First-principles data

| compound | symmetry | case | functional | remark | result |
|---|---|---|---|---|---|
| wurtzstannite CZTS | - | - | LDA | doubtful | calculated widest gap near the Fermi level 0.348 eV |
| BaCaMg4Bi4 | Cmmm, #65 | - | PET-OMAD-S (machine-learned potential) | doubtful: the cell and its end members may not have kept one structure | energy of mixing from BaMg2Bi2 and CaMg2Bi2 in the I4/mmm structure 4.177 meV/atom |
| ZnInGa | P4/nmm | - | HSE06 | - | calculated band gap 0.0 eV |
| Mg3Y3PdCu2 | P-62m, #189 | - | PBEsol | without LO-TO splitting | top optical phonon 288 cm⁻¹ |
| Li4SeO5 | C2/c, #15 | (001)-oriented surface, 15.5 Å thick | r2SCAN | - | surface energy 0.7 J/m² |
| La5NiTe2 | Pbam, #55 | (010)-oriented surface, 12.5 Å thick | HSEsol | - | density of states within about 0.2 eV of the Fermi level 0.746 states/eV per atom |
| Ta2W3Si10 | C2/m, #12 | (100)-oriented surface, 12.5 Å thick | PBEsol | - | work function 4.7 eV |
| digallium pentatelluride | I4/m, #87 | manganese substituting for tellurium (4-fold site), 1 of 20 replaced | HSE06 | - | substitution energy -0.9 eV |
| Cs2PoAt6 | Fm-3m | (111) surface, 20.7 Å film | r2SCAN | - | surface energy 0.1 J/m² |
| cubic barium disilicide | - | niobium substituting for silicon, 1 of 16 replaced | SevenNet-0+D3(BJ) (machine-learned potential) | - | substitution energy 1.7 eV |
| W2RuCuAl4 | Pmm2 | neutral Cu-on-Al antisite (next to 8 Al and 4 W), 32-atom cell, from the pure elements | HSE06 | doubtful: it includes the strain energy of another functional's geometry | defect formation energy 1.5 eV |
| YbPb | P4/mmm, #123 | (110)-oriented surface, 12.5 Å thick | HISS | - | calculated band gap 0.0 eV |
| Fe2PtPdNi2 | P4/mmm, #123 | (101)-oriented surface, 5.1 Å thick | PBEsol | - | surface energy 2.3 J/m² |
| HfZrS2Te2 | - | 2D slab | r2SCAN+rVV10 | - | calculated gap between filled and empty levels 0.000 eV |
| ε-indium monoselenide | P-6m2, #187 | zinc substituting for indium (site 2 of 2), 1 of 16 replaced | r2SCAN+rVV10 | doubtful: the moment doesn't fit the electron count, so bands are partly filled on this k-mesh | net spin moment of the cell 0.556 μB; largest spin moment on one atom 0.038 μB |
| Ti2Pt2Pd | P4/mbm, #127 | - | HISS+SOC | - | density of states within about 0.2 eV of the Fermi level 0.167 states/eV per atom |